DFT results

With r²SCAN+D3(BJ), we obtain for yttrium scandium aluminum nitride (Y₃Sc₂Al₂N₇) (space group I4/mmm, No. 139) an atomic volume of 12.1 Å³/atom.

Calculations on intermetallic ZrCuIn (space group F4̄3m, No. 216) with HSE06 yield a lowest zone-centre optic mode frequency (negative when imaginary) of 174.5 cm⁻¹.